β-sodium monouranate in Pbca
functional: r2SCAN
shortest U–O distance: 1.92 Å
shortest Na–O distance: 2.29 Å